When an O vacancy with added 2 F near the interface of monoclinic HfO2(001) on amorphous SiO2 (1.5 Å into the monoclinic HfO2 from interface 1) is calculated with r2SCAN (remark: one site in one model; shallow levels aren't counted), the stable charge across the gap of monoclinic HfO2 is 0.00 e.